First-principles data

crystal; space group; theory; volume-normalized absorption cross section of a small nanosphere in water (400–700 nm) [μm²/μm³]; volume-normalized absorption cross section of a small nanosphere in water (700–1350 nm) [μm²/μm³]
AlTi₂HfN; P4/mmm; r²SCAN; 11; 5.7